{"formula": "P-62m Pd2Si(10-10) on P-421m BaSe3(100)", "xc": "r2SCAN+rVV10", "remark": "this method failed a lab check: work of separation", "work of interfacial separation [J/m²]": 1.41}
{"formula": "NbTe2(20-1)/CuMnAs(001) stack", "xc": "r2SCAN+rVV10", "work of interfacial separation [J/m²]": 1.56, "smallest cross-interface atomic separation [Å]": 2.61, "work function difference (NbTe2 minus CuMnAs) [eV]": 0.444}